Computed values

[GFN1-xTB (tight binding)] SiSn (P3m1, #156) (remark: without LO-TO splitting): highest phonon wavenumber at q = 0 (without LO–TO splitting) = 361 cm⁻¹
[PET-OMAD-S (machine-learned potential)] Mo3Cr (Pm-3n, #223) (remark: without LO-TO splitting): highest phonon wavenumber at q = 0 (without LO–TO splitting) = 290 cm⁻¹
[DFT-PBEsol] NaSrAlH6 (F-43m, #216), under +1.5% shear between [001] and [110] (remark: without LO-TO splitting): highest phonon wavenumber at q = 0 (without LO–TO splitting) = 1508 cm⁻¹
[DFT-PBEsol] AgGeSeF (P4/nmm, #129) (remark: without LO-TO splitting): highest phonon wavenumber at q = 0 (without LO–TO splitting) = 250 cm⁻¹